Compound & Case & Theory & Remark & Ground-state Bader charge of O [e] \\
\hline
(0001) face of hexagonal-phase La$_2$O$_3$ after hydroxylation, with OH at an areal density of 10.0 nm⁻² & surface O atom (bonded to H and 2 La, and to Hf of the adsorbate; 0.1 Å below the adsorbate-free surface's top heavy atom) beside the adsorbed product of the step O-Hf(C5H5)(NMe2)2* + H2O → O-Hf(C5H5)(NMe2)(OH)* + HNMe2 (earlier: HfCp(NMe2)3 binds at O-H and loses NMe2 as HNMe2), areal coverage of 0.83 per square nanometer & r2SCAN on r2SCAN+rVV10 geometries & one of several forms of this termination; the surface is metastable, as it has a lower form; the product may have lower forms & -1.36 \\